Task: estimate the PBEsol+DMFT result for VB2 (R-3m).
Answer: largest lasting moment of a d shell in the paramagnet 0.041 μB, largest instantaneous moment of a d shell 1.767 μB and mass enhancement of the quasiparticles 1.179

Task: estimate the PBEsol+DMFT result for Cu$_2$CdTiS$_4$ (I$\bar{4}$2m) (ε_[100] = -1%, uniaxial).
Answer: largest lasting moment of a d shell in the paramagnet 0.029 μB and largest instantaneous moment of a d shell 1.476 μB